Computed values

[rev-vdW-DF2] surface step H2* + Br* → HBr* + H* on Si-terminated HfSi(210) (axes b < c < a) (remark: this method missed its lab check; probably too high; no saddle, and the path may rise further): forward barrier on the proposed reaction coordinate, measured from the reactants adsorbed apart from each other = 2.06 eV
[optB88-vdW//rev-vdW-DF2] reaction H2* + Cl* → HCl* + H* on Sc/Si-terminated ScSi(010) (axes c < a < b) (remark: the same calculation in rev-vdW-DF2 missed its lab check; freeing the products takes more than this barrier; probably too high; no saddle, and the path may rise further; a reactant or product has no intact minimum): forward barrier on the proposed reaction coordinate, measured from the reactants adsorbed apart from each other = 2.05 eV
[r²SCAN+rVV10//rev-vdW-DF2] the reaction ZrCl* + H* → Zr* + HCl* on Al-terminated D023-ZrAl3(110) (remark: the same calculation in rev-vdW-DF2 missed its lab check; a lower minimum lies just before the saddle; no saddle was found on the path; the top lies below the separated reactants or products): forward barrier on the proposed reaction coordinate, measured from the reactants adsorbed apart from each other = 2.73 eV
[optB88-vdW//rev-vdW-DF2] adsorbed H2O + adsorbed I → adsorbed HI + adsorbed OH on Al-terminated NiAl(100) (remark: the same calculation in rev-vdW-DF2 missed its lab check; a lower minimum lies just before the saddle; no saddle was found on the path): forward barrier on the proposed reaction coordinate, measured from the reactants adsorbed apart from each other = 0.81 eV
[rev-vdW-DF2] reaction Ti(N(CH3)2)2Cl2* + SiI3* → Ti(N(CH3)2)2Cl* + SiClI3* on Si/Ti-terminated C54-TiSi2(131) (axes a < b < c) (remark: this method missed its lab check; close to its periodic image, so may depend on the cell's size; the barrier may be far too high, as the top wasn't joined to the reactant; no saddle, as the path falls straight to the products; a reactant or product has no intact minimum): forward barrier on the proposed reaction coordinate, measured from the reactants adsorbed apart from each other = 1.42 eV
[optB88-vdW//rev-vdW-DF2] step in which adsorbed N2H4 and adsorbed I react to give adsorbed NH2NH and adsorbed HI on Hf/N-terminated HfN(100) (remark: the same calculation in rev-vdW-DF2 missed its lab check; freeing the products takes more than this barrier; a lower minimum lies just before the saddle; probably too high; no saddle, and the path may rise further; a reactant or product has no intact minimum): forward barrier on the proposed reaction coordinate, measured from the reactants adsorbed apart from each other = 1.65 eV